layered LiMoO2(11-20) slab (R-3m), 4.1 Å thick by PBE (remark: doubtful: it includes the strain energy of another functional's geometry) → specific surface energy 1.63 J/m²